Computed values

ordered Si₂.₅Ge₁.₅C [Cm, No. 8] was studied in MACE-MPA-0 (machine-learned potential), where its lowest optical phonon at the zone centre (negative if imaginary) equals 88.06 cm⁻¹. Within PET-OMAD-S (machine-learned potential), Si₅CGe₄ [R3m, No. 160] is found to have a lowest optical phonon at the zone centre (negative if imaginary) of 55.82 cm⁻¹. the Ru-Co-Pt-Al compound Ru₂CoPtAl₄ [P4/mmm, No. 123] was studied in PET-OMat-S (machine-learned potential), where its lowest optical phonon at the zone centre (negative if imaginary) equals 80.29 cm⁻¹. Within MACE-MPA-0 (machine-learned potential), Zn2SeTe [P3m1] is found to have a lowest optical phonon at the zone centre (negative if imaginary) of 45.88 cm⁻¹. Within PET-OMat-S (machine-learned potential), CdMnTe₂ (cadmium manganese telluride) [Pmn2₁, No. 31] (remark: not the ground state) is found to have a lowest optical phonon at the zone centre (negative if imaginary) of 30.14 cm⁻¹. Within EAM (force field), the Ag-Cu-Al compound Ag₂Cu₂Al [R3m, No. 160] is found to have a lowest optical phonon at the zone centre (negative if imaginary) of 50.25 cm⁻¹. the Co-Au-Al compound CoAuAl₃ [P3m1, No. 156] was studied in PET-OMat-S (machine-learned potential), where its lowest optical phonon at the zone centre (negative if imaginary) equals 117.6 cm⁻¹. Within EAM (force field), the Co-Ni-Cu compound CoNi₂Cu [Pmm2, No. 25] is found to have a lowest optical phonon at the zone centre (negative if imaginary) of 132.1 cm⁻¹.